Simulation summary

[r2SCAN] Cu2HgGeSe3Te (space group Cm, no. 8), +3.6% uniaxial strain along [010], other dimensions held: near-Fermi-level density of states (DOS, window half-width ≈ 0.2 eV) = 0.080 states/eV per atom, total energy per atom referenced to zero strain = 8.649 meV/atom, tension-positive uniaxial stress = 3.175 GPa